DFT results

DFT (PBEsol) predicts that HgZn2S3 (space group Cm) (remark: doubtful: it relaxed to a cell whose proportions differ from the given one's by over 8%) has a computed largest eigenvalue gap in the neighborhood of the Fermi level of 0.923 eV and a computed energy gap between occupied and unoccupied states of 0.923 eV. optB88-vdW gives ZrPd6Zn (space group P4/mmm) a density of states within about 0.4 eV of the Fermi energy of 0.615 states/eV per atom. HSE06 hybrid DFT gives tetragonal CaMgSi2P4(100) surface (space group I-4, #82) (9.5 Å film) a computed minimum direct energy gap of 1.319 eV. HSE06 hybrid DFT gives a substitutional Nb impurity at the Mo site in beta-Mn-type Mo3Al2C (1 in 12) (remark: doubtful: the cells may differ in a second way, such as a distortion that only some of them made, so their differences needn't come from the stated change) a density of states within about 0.4 eV of the Fermi energy of 0.437 states/eV per atom.